First-principles data

crystal; symmetry; theory; result
Sc12Co6Sn; Im-3; r2SCAN meta-GGA; "V_zz(Sc) -2.08 ×10²¹ V/m²; Sc quadrupolar asymmetry parameter η_Q 0.41; modulus of the scandium nuclear quadrupole coupling e²Qq/h 11.0 MHz; max. NQR freq. (Sc) 2.32 MHz; V_zz(Co) 6.32 ×10²¹ V/m²; Co quadrupolar asymmetry parameter η_Q 0.65"
Ca5Pb3; P6_3/mcm; r2SCAN meta-GGA; DOS at E_F 0.73 per eV per atom
Ba2Ca6Ir; Fm-3m; r2SCAN meta-GGA; "reflectance at 450 nm 54 %; reflectance at 550 nm 49 %; reflectance at 633 nm 50 %; reflectance at 650 nm 50 %"
TlLaCu2F8; I422; r2SCAN meta-GGA; volume magnetization μ_0M 0.13 T